Computed values

Q: What does PBE+D3(BJ) give for monoclinic SnNbS₄ in C2/m (+1.6% biaxial strain in the (100) plane)?
A: The longest S–neighbour distance in the first coordination sphere is 2.659 Å and the lattice strain Δd/d0 of the (100) planes is -1.392 %.

Q: What does DFT (PBEsol) give for orthorhombic SnHfS₄ in Cmmm (-0.75% uniaxial strain along [100])?
A: The longest S–neighbour distance in the first coordination sphere is 2.631 Å and the mean lateral strain ε_lat is 0.109 %.

Q: What does DFT (r2SCAN) give for orthorhombic ordered PbS₀.₂Se₀.₈ in Immm (+2.4% uniaxial strain along [001])?
A: The longest S–neighbour distance in the first coordination sphere is 3.067 Å and the mean lateral strain ε_lat is -0.740 %.

Q: What does DFT (r2SCAN) give for monoclinic Cd₃STe₂ in Cm (at 0.5 GPa)?
A: The longest S–neighbour distance in the first coordination sphere is 2.622 Å and the relative volume variation is -1.069 %.

Q: What does DFT (PBE) give for CdHgSTe in Pmm2 (+1% biaxial strain in the (001) plane)?
A: The longest S–neighbour distance in the first coordination sphere is 2.658 Å and the lattice strain Δd/d0 of the (001) planes is -1.447 %.

Task: estimate the DFT (PBE) result for monoclinic MnHgS₂ in Cm (-2.4% biaxial strain in the (001) plane).
Answer: longest S–neighbour distance in the first coordination sphere 2.571 Å and lattice strain Δd/d0 of the (001) planes 2.037 %

Task: estimate the DFT (PBEsol) result for monoclinic ordered Cd₀.₂Zn₀.₈S₀.₈Te₀.₁Se₀.₁ in Pm (-1.5% uniaxial strain along [100]).
Answer: longest S–neighbour distance in the first coordination sphere 2.517 Å and mean lateral strain ε_lat 0.456 %

Q: What does PBE+D3(BJ) give for monoclinic ordered WS₁.₅Se₀.₅ in Cm (+1% biaxial strain in the (100) plane)?
A: The longest S–neighbour distance in the first coordination sphere is 2.420 Å and the lattice strain Δd/d0 of the (100) planes is -0.529 %.

Task: estimate the r²SCAN+D3(BJ) result for monoclinic ordered W₀.₅Mo₀.₅SSe in Cm (-0.75% biaxial strain in the (100) plane).
Answer: longest S–neighbour distance in the first coordination sphere 2.410 Å and lattice strain Δd/d0 of the (100) planes 0.444 %

Task: estimate the r²SCAN+D3(BJ) result for monoclinic ordered Sb₂S₁.₅Se₁.₅ in Pm (+1% uniaxial strain along [010]).
Answer: longest S–neighbour distance in the first coordination sphere 2.701 Å

Q: What does DFT (r2SCAN) give for Cd4SeSTe2 in Pm (-1.2% biaxial strain in the (001) plane)?
A: The longest S–neighbour distance in the first coordination sphere is 2.615 Å and the lattice strain Δd/d0 of the (001) planes is 1.309 %.

Task: estimate the PBE+D3(BJ) result for orthorhombic IrTaS₄ in Pmn2₁ (+0.8% biaxial strain in the (001) plane).
Answer: longest S–neighbour distance in the first coordination sphere 2.599 Å and lattice strain Δd/d0 of the (001) planes -0.582 %

Q: What does PBE+D3(BJ) give for orthorhombic Mo₃TaS₆Se₂ in Imm2 (-1% uniaxial strain along [100])?
A: The longest S–neighbour distance in the first coordination sphere is 2.447 Å and the mean lateral strain ε_lat is 0.172 %.

Q: What does DFT (PBEsol) give for orthorhombic TaOS in Pmn2₁ (at 1.5 GPa)?
A: The longest S–neighbour distance in the first coordination sphere is 2.540 Å and the relative volume variation is -1.417 %.

Task: estimate the rev-vdW-DF2 result for TlI-type tin monosulfide (-1.2% uniaxial strain along [001]).
Answer: longest S–neighbour distance in the first coordination sphere 2.899 Å and mean lateral strain ε_lat 0.359 %

Q: What does rev-vdW-DF2 give for orthorhombic chromium sulfide bromide in Pmmn (+1.6% uniaxial strain along [001])?
A: The longest S–neighbour distance in the first coordination sphere is 2.392 Å and the mean lateral strain ε_lat is -0.141 %.

Q: What does DFT (PBE) give for orthorhombic indium monosulfide in Pnnm (+3.6% biaxial strain in the (100) plane)?
A: The longest S–neighbour distance in the first coordination sphere is 2.611 Å and the lattice strain Δd/d0 of the (100) planes is -7.221 %.

Task: estimate the r²SCAN+D3(BJ) result for orthorhombic W₃NbS₈ in Pmm2.
Answer: longest S–neighbour distance in the first coordination sphere 2.456 Å

Task: estimate the DFT (PBE) result for chalcostibite copper antimony disulfide in Pnma.
Answer: longest S–neighbour distance in the first coordination sphere 2.616 Å

Task: estimate the rev-vdW-DF2 result for monoclinic ordered GeS₀.₁₂₅Se₀.₃₇₅Te₀.₅ in Pm (+1.6% uniaxial strain along [010]).
Answer: longest S–neighbour distance in the first coordination sphere 2.577 Å and mean lateral strain ε_lat -0.579 %

Task: estimate the DFT (PBE) result for monoclinic Zn₅MgS₆ in Cm (+1% uniaxial strain along [001]).
Answer: longest S–neighbour distance in the first coordination sphere 2.454 Å and mean lateral strain ε_lat -0.324 %

Task: estimate the PBE+D3(BJ) result for orthorhombic Mo₂WTaS₈ in Pmm2 (+0.8% uniaxial strain along [001]).
Answer: longest S–neighbour distance in the first coordination sphere 2.447 Å and mean lateral strain ε_lat -0.130 %

Q: What does PBE+D3(BJ) give for monoclinic MoW₂S₃Se₃ in Cm (+1.5% biaxial strain in the (001) plane)?
A: The longest S–neighbour distance in the first coordination sphere is 2.429 Å and the lattice strain Δd/d0 of the (001) planes is -0.866 %.

Task: estimate the DFT (PBE) result for orthorhombic MoW₂S₉ in Cmmm.
Answer: longest S–neighbour distance in the first coordination sphere 2.360 Å